Within DFT-r2SCAN, Hg substituting for B in CuBS2 in I-42d (1 in 10) is found to have a substitution energy of 2.07 eV.